Computed values

Q: What does r²SCAN give for Y3C (space group Immm)?
A: The relative spread of the superconducting gap over the Fermi surface (r2SCAN, with any SOC correction) is 44 %, the clean-limit London penetration depth (r2SCAN, with any spin-orbit correction) is 96 nm, the coherence length ξ of the defect-free superconductor from r2SCAN, with any correction for spin-orbit interaction is 45 nm, the product λ⟨ω²⟩ of EPC constant and mean square phonon frequency in r2SCAN, with any SOC correction is 420 meV² and the Allen-Dynes logarithmic average frequency ωln (r2SCAN, any SOC correction included) is 17.1 meV.

Q: What does r²SCAN give for ZnTi₃N₂ (space group #194)?
A: The relative spread of the superconducting gap over the Fermi surface (r2SCAN, with any SOC correction) is 269 %, the clean-limit London penetration depth is 90 nm, the coherence length ξ of the defect-free superconductor from r2SCAN, with any correction for spin-orbit interaction is 1061 nm, the product λ⟨ω²⟩ of EPC constant and mean square phonon frequency in r2SCAN, with any SOC correction is 438 meV² and the Allen-Dynes logarithmic average frequency ωln (r2SCAN, any SOC correction included) is 20.5 meV.

Task: estimate the r²SCAN result for YZr2N3 (space group I4/mmm).
Answer: relative spread of the superconducting gap over the Fermi surface (r2SCAN, with any SOC correction) 38 %, clean-limit London penetration depth (r2SCAN, with any spin-orbit correction) 41 nm, coherence length ξ of the defect-free superconductor from r2SCAN, with any correction for spin-orbit interaction 85 nm, product λ⟨ω²⟩ of EPC constant and mean square phonon frequency in r2SCAN, with any SOC correction 961 meV² and ω_log 29.0 meV

Task: estimate the r²SCAN result for ZrTi3N4 (space group Pm-3m).
Answer: relative spread of the superconducting gap over the Fermi surface (r2SCAN, with any SOC correction) 31 %, clean-limit London penetration depth 36 nm, coherence length ξ of the defect-free superconductor from r2SCAN, with any correction for spin-orbit interaction 33 nm, product λ⟨ω²⟩ of EPC constant and mean square phonon frequency in r2SCAN, with any SOC correction 1154 meV² and Allen-Dynes logarithmic average frequency ωln (r2SCAN, any SOC correction included) 27.4 meV

Q: What does r²SCAN give for ZrNb₂C₃ (space group #71)?
A: The relative spread of the superconducting gap over the Fermi surface (r2SCAN, with any SOC correction) is 31 %, the clean-limit London penetration depth (r2SCAN, with any spin-orbit correction) is 43 nm, the coherence length ξ of the defect-free superconductor from r2SCAN, with any correction for spin-orbit interaction is 62 nm, the product λ⟨ω²⟩ of EPC constant and mean square phonon frequency in r2SCAN, with any SOC correction is 1253 meV² and the ω_log is 28.1 meV.

Task: estimate the r²SCAN result for Zr₃TiN₄ (space group #166).
Answer: relative spread of the superconducting gap over the Fermi surface (r2SCAN, with any SOC correction) 36 %, clean-limit London penetration depth (r2SCAN, with any spin-orbit correction) 38 nm, coherence length ξ of the defect-free superconductor from r2SCAN, with any correction for spin-orbit interaction 43 nm, product λ⟨ω²⟩ of EPC constant and mean square phonon frequency in r2SCAN, with any SOC correction 1164 meV² and Allen-Dynes logarithmic average frequency ωln (r2SCAN, any SOC correction included) 29.0 meV

Q: What does r²SCAN give for Sc3Ti5N8 (space group R-3m)?
A: The relative spread of the superconducting gap over the Fermi surface (r2SCAN, with any SOC correction) is 61 %, the clean-limit London penetration depth (r2SCAN, with any spin-orbit correction) is 47 nm, the coherence length ξ of the defect-free superconductor from r2SCAN, with any correction for spin-orbit interaction is 134 nm, the product λ⟨ω²⟩ of EPC constant and mean square phonon frequency in r2SCAN, with any SOC correction is 1037 meV² and the Allen-Dynes logarithmic average frequency ωln (r2SCAN, any SOC correction included) is 34.1 meV.

Q: What does r²SCAN give for Y₂ZrN₃ (space group #164)?
A: The relative spread of the superconducting gap over the Fermi surface (r2SCAN, with any SOC correction) is 45 %, the clean-limit London penetration depth (r2SCAN, with any spin-orbit correction) is 50 nm, the coherence length ξ of the defect-free superconductor from r2SCAN, with any correction for spin-orbit interaction is 824 nm, the product λ⟨ω²⟩ of EPC constant and mean square phonon frequency in r2SCAN, with any SOC correction is 772 meV², the Allen-Dynes logarithmic average frequency ωln (r2SCAN, any SOC correction included) is 36.2 meV and the clean-limit depairing current density is 4.8 MA/cm².

Q: What does r²SCAN give for Sc2RhAl (space group P4/mmm)?
A: The relative spread of the superconducting gap over the Fermi surface (r2SCAN, with any SOC correction) is 199 %, the clean-limit London penetration depth (r2SCAN, with any spin-orbit correction) is 55 nm, the coherence length ξ of the defect-free superconductor from r2SCAN, with any correction for spin-orbit interaction is 263 nm, the product λ⟨ω²⟩ of EPC constant and mean square phonon frequency is 164 meV² and the Allen-Dynes logarithmic average frequency ωln (r2SCAN, any SOC correction included) is 10.6 meV.

Task: estimate the r²SCAN result for LaAlGe₂ (space group #164).
Answer: relative spread of the superconducting gap over the Fermi surface (r2SCAN, with any SOC correction) 92 %, clean-limit London penetration depth (r2SCAN, with any spin-orbit correction) 76 nm, coherence length ξ of the defect-free superconductor from r2SCAN, with any correction for spin-orbit interaction 88 nm, product λ⟨ω²⟩ of EPC constant and mean square phonon frequency in r2SCAN, with any SOC correction 199 meV² and Allen-Dynes logarithmic average frequency ωln (r2SCAN, any SOC correction included) 9.0 meV

Q: What does r²SCAN give for Dy₄AsS₃ (space group #221)?
A: The relative spread of the superconducting gap over the Fermi surface (r2SCAN, with any SOC correction) is 66 %, the clean-limit London penetration depth (r2SCAN, with any spin-orbit correction) is 42 nm, the coherence length ξ of the defect-free superconductor from r2SCAN, with any correction for spin-orbit interaction is 827 nm, the product λ⟨ω²⟩ of EPC constant and mean square phonon frequency in r2SCAN, with any SOC correction is 149 meV² and the ω_log is 13.0 meV.

Task: estimate the r²SCAN result for MgCu2-type lanthanum dialuminide.
Answer: relative spread of the superconducting gap over the Fermi surface (r2SCAN, with any SOC correction) 21 %, clean-limit London penetration depth (r2SCAN, with any spin-orbit correction) 67 nm, coherence length ξ of the defect-free superconductor from r2SCAN, with any correction for spin-orbit interaction 120 nm, product λ⟨ω²⟩ of EPC constant and mean square phonon frequency in r2SCAN, with any SOC correction 239 meV², Allen-Dynes logarithmic average frequency ωln (r2SCAN, any SOC correction included) 15.5 meV and thermodynamic critical magnetic field at 0 K 32 mT

Q: What does r²SCAN give for BaZnIn (space group #12)?
A: The relative spread of the superconducting gap over the Fermi surface (r2SCAN, with any SOC correction) is 29 %, the clean-limit London penetration depth (r2SCAN, with any spin-orbit correction) is 83 nm, the coherence length ξ of the defect-free superconductor from r2SCAN, with any correction for spin-orbit interaction is 47 nm, the product λ⟨ω²⟩ of EPC constant and mean square phonon frequency in r2SCAN, with any SOC correction is 79 meV², the Allen-Dynes logarithmic average frequency ωln (r2SCAN, any SOC correction included) is 7.2 meV and the clean-limit depairing current density is 31 MA/cm².